{"compound": "Ir", "space_group": "Fm-3m, no. 225", "system": "Ir vacancy at the coherent (111) twin boundary", "method": "DFT-r2SCAN", "relaxation volume at a bulk-like site far from the fault plane [Å^3]": -5.3}
{"compound": "the gas-phase dissociative electron attachment e⁻ + SnFI2 → SnFI⁻ + I", "method": "CCSD(T)//ωB97X-D3(BJ)", "remark": "not checked against measurements", "thermodynamic threshold energy at 0 K [eV]": -0.79}